## vacuum-separated ZrO2 (010) slab containing 6 cation planes and constructed from the non-centrosymmetric orthorhombic structure (space group Pca2_1), polar axis [001], bare (2×1) slab, 2 Al on Zr sites and 1 oxygen vacancy per 54 Å², dopants in the topmost cation layer
r2SCAN+rVV10 results
remark: not checked against measurements
mean effective coordination number of Al: 4.05
mean bond length of Al: 1.788 Å
mean Bader charge of Al: 2.48 e
shortest distance from Al to Al: 3.23 Å
shortest distance from Al to O vacancy: 2.15 Å
mean change in the bond vectors far from the dopants: 0.09 Å